DFT results

formula; system; theory; remark; Mo–H bond length [angstrom]; shortest Mo–Mo bond length [angstrom]; Mo-Mo bond length (max) [angstrom]; length of the Mo-Hf bond to the adsorbed species [angstrom]
pristine molybdenum (110) substrate; "surface Mo atom (bonded to H and 10 Mo, and to Hf of the adsorbate; 0.1 Å above the adsorbate-free surface's top heavy atom) beside reacted HfCp2Me2 (split into C11H13Hf (on Mo) and CH3 (on Mo)), coverage 0.89 per nm²"; r2SCAN+rVV10; other products may be lower; 1.98; 2.66; 3.18; 3.40